1. CrTiNb10Te16 [Pm, No. 6]: DFT (r2SCAN) density 6.84 g/cm³, energy above competing phases 32 meV/atom, cohesive energy 4.43 eV/atom, states at Fermi level 0.39 per eV per atom
2. Y5N3Te3 [Cmcm, No. 63]: DFT (r2SCAN) density 4.78 g/cm³, energy above competing phases 112 meV/atom, cohesive energy 5.53 eV/atom
3. Ti4Ir2N3 [P-3m1, No. 164]: DFT (r2SCAN) density 10.08 g/cm³, energy above competing phases 125 meV/atom, cohesive energy 6.72 eV/atom, states at Fermi level 0.41 per eV per atom
4. NaZn5V5O17(SO4) [P1]: r2SCANh density 3.84 g/cm³, energy above competing phases 37 meV/atom
5. Y3InS [Pnma, No. 62]: r2SCAN+rVV10 density 5.29 g/cm³, energy above competing phases 12 meV/atom, cohesive energy 4.99 eV/atom, states at Fermi level 0.57 per eV per atom
6. silicon carbide [P21, No. 4]: DFT (r2SCAN) density 3.15 g/cm³, energy above competing phases 66 meV/atom, cohesive energy 6.37 eV/atom; vs measured: SiC (phase not stated): cohesive energy 6.15 eV per atom; SiC (α (hexagonal), P63mc): density 3.21 g/cm³
7. ZrRu3Al2 [P-3m1, No. 164]: SCAN density 8.56 g/cm³, states at Fermi level 0.59 per eV per atom
8. Cd4Ti8N7 [R-3m, No. 166]: DFT (r2SCAN) density 6.69 g/cm³, energy above competing phases 25 meV/atom, cohesive energy 5.42 eV/atom, states at Fermi level 0.43 per eV per atom
9. Rb4NaVWO4F8 [Pmm2, No. 25], spin polarization neglected: r2SCAN+rVV10 density 4.49 g/cm³, cohesive energy 4.83 eV/atom
10. La2CuO2(O2)2 [P-1, No. 2]: r2SCAN+U+rVV10 density 6.53 g/cm³, energy above competing phases 114 meV/atom
11. CsHf2P3 [P-3m1, No. 164]: r2SCAN+rVV10 density 6.96 g/cm³, energy above competing phases 63 meV/atom, cohesive energy 5.26 eV/atom, states at Fermi level 0.19 per eV per atom
12. hafnium monoxide [Fm-3m, No. 225]: DFT (r2SCAN) density 13.70 g/cm³, energy above competing phases 761 meV/atom, cohesive energy 6.71 eV/atom, states at Fermi level 0.45 per eV per atom
13. CuMg30BSe32 [P-43m, No. 215]: HSEsol density 3.42 g/cm³, energy above competing phases 56 meV/atom
14. Mn4SiB4 [Immm, No. 71]: DFT (r2SCAN) density 6.20 g/cm³, energy above competing phases 71 meV/atom, cohesive energy 5.05 eV/atom, states at Fermi level 0.23 per eV per atom
15. Cs2Pd9Pt6Te30 [P-31m, No. 162]: DFT (r2SCAN) density 8.07 g/cm³, energy above competing phases 31 meV/atom, cohesive energy 3.40 eV/atom, states at Fermi level 0.42 per eV per atom
16. Ti3C2S2 [R-3m, No. 166]: DFT (r2SCAN) density 4.02 g/cm³, energy above competing phases 178 meV/atom, cohesive energy 6.16 eV/atom, states at Fermi level 0.19 per eV per atom
17. Ge31NbTe8Se24 [R3m, No. 160]: r2SCAN+rVV10 density 5.61 g/cm³, energy above competing phases 98 meV/atom, cohesive energy 3.53 eV/atom, states at Fermi level 0.00 per eV per atom
18. Ru2Si2O9 [Cm, No. 8]: r2SCAN+rVV10 density 4.13 g/cm³, energy above competing phases 82 meV/atom, cohesive energy 5.65 eV/atom
19. La4IrCu2Si3HCl [R3m, No. 160]: DFT (r2SCAN) density 6.56 g/cm³, cohesive energy 5.04 eV/atom, states at Fermi level 0.479 per eV per atom
20. CuIn5Se4S4 [F-43m, No. 216]: r2SCAN+rVV10 density 5.44 g/cm³, energy above competing phases 23 meV/atom, cohesive energy 3.56 eV/atom
21. Ag2ZnF4 [Fd-3m, No. 227]: DFT (r2SCAN) density 5.59 g/cm³, energy above competing phases 77 meV/atom, cohesive energy 3.21 eV/atom
22. LuBi2O4Cl [P4/mmm, No. 123]: r2SCAN+U density 8.76 g/cm³, energy above competing phases -56 meV/atom
23. Ba2Ag6As5 [I4/mmm, No. 139]: DFT (r2SCAN) density 7.28 g/cm³, energy above competing phases 36 meV/atom, cohesive energy 3.18 eV/atom, states at Fermi level 0.21 per eV per atom
24. La2RuIr5 [P-3m1]: r2SCAN+rVV10 density 15.25 g/cm³, energy above competing phases 114 meV/atom, cohesive energy 7.12 eV/atom, states at Fermi level 0.82 per eV per atom
25. Mg2TaN3 [C2/m, No. 12]: DFT (r2SCAN) density 7.23 g/cm³, energy above competing phases -205 meV/atom, cohesive energy 5.61 eV/atom
26. TaMoS [P4/nmm, No. 129]: r2SCAN+rVV10 density 10.36 g/cm³, energy above competing phases 181 meV/atom, cohesive energy 6.38 eV/atom, states at Fermi level 0.71 per eV per atom
27. Th3PaAl8 [P6/mmm]: DFT (r2SCAN) density 6.85 g/cm³, energy above competing phases 45 meV/atom, cohesive energy 4.83 eV/atom, states at Fermi level 0.21 per eV per atom
28. magnesium telluride [Pnma, No. 62]: rev-vdW-DF2 density 3.76 g/cm³; vs measured: MgTe (phase not stated): density 3.86 g/cm³ (hexagonal)
29. LaInSe2 [R-3m, No. 166]: DFT (r2SCAN) density 5.35 g/cm³, energy above competing phases 86 meV/atom, cohesive energy 4.40 eV/atom
30. VWO4 [Pbcn, No. 60]: DFT (r2SCAN) density 7.87 g/cm³, energy above competing phases 37 meV/atom, cohesive energy 6.41 eV/atom, states at Fermi level 0.32 per eV per atom
31. CoPt3Cu2 [P4/mmm, No. 123]: DFT (r2SCAN) density 15.88 g/cm³, energy above competing phases 11 meV/atom, cohesive energy 5.09 eV/atom, states at Fermi level 0.60 per eV per atom
32. TcB3O8 [P212121, No. 19]: r2SCAN+rVV10 density 2.84 g/cm³, energy above competing phases 48 meV/atom, cohesive energy 6.11 eV/atom